{"compound": "K4HBr3", "space_group": "Pm-3m", "method": "PET-OMAD-S (machine-learned potential)", "remark": "doubtful: the cell and its end members may not have kept one structure", "energy of mixing from KBr and KH in the Fm-3m structure [meV/atom]": 31.92}